First-principles data

When PbBeB2O5 in P21/c is calculated with r²SCAN, the formation energy per atom is -2.44 eV atom⁻¹.
When In$_2$TeSe$_2$ in I4$_1$md, No. 109 (gap: own, wavelength: 589, thickness: 500) is calculated with PBEsol with independent particles and PBEsol's gap, where absorption reaches 1 per μm, the absorption onset (α = 1 μm⁻¹) is 1.36 eV.
We ran r²SCAN on KInMo2O8 in R-3 and found that its total magnetic moment per atom is 0.00 μB per atom.
We ran r²SCAN on LiPdAs in F-43m, No. 216 and found that its total magnetic moment per atom is 0.00 μB per atom.